First-principles data

* O vacancy with 2 added F atoms near the amorphous HfO₂/amorphous SiO₂ interface, z = 5.5 Å into amorphous SiO₂, with z = 0 at interface 1: r2SCAN meta-GGA (remark: one site in one model; not checked against measurements) binding energy (positive if bound) relative to 2 free F atoms (charge 0 before and after) 9.73 eV, binding energy (positive if bound) relative to 2 free F atoms (Fermi level at the VBM of amorphous HfO2) 8.48 eV, binding energy (positive if bound) relative to 2 free F atoms (Fermi level at mid-gap of amorphous HfO2) 9.73 eV, binding energy (positive if bound) relative to 2 free F atoms (Fermi level at the CBM of amorphous HfO2) 9.73 eV
* interfacial As-vacancy–2F complex at the Al₂O₃/In₀.₅Ga₀.₅As(001) interface with As termination, 1.1 Å deep in In₀.₅Ga₀.₅As, interface 1, top As-terminated In₀.₅Ga₀.₅As(001)/Al₂O₃ interface: r2SCAN meta-GGA (remark: one site in one model; not checked against measurements) binding energy (positive if bound) relative to 2 free F atoms (charge +1 before and after) 11.43 eV, binding energy (positive if bound) relative to 2 free F atoms (charge 0 before and after) 11.36 eV, binding energy (positive if bound) relative to 2 free F atoms (charge -1 before and after) 11.56 eV, binding energy (positive if bound) relative to 2 free F atoms (Fermi level at the VBM of In0.5Ga0.5As) 11.43 eV, binding energy (positive if bound) relative to 2 free F atoms (Fermi level at mid-gap of In0.5Ga0.5As) 11.43 eV, binding energy (positive if bound) relative to 2 free F atoms (Fermi level at the CBM of In0.5Ga0.5As) 11.43 eV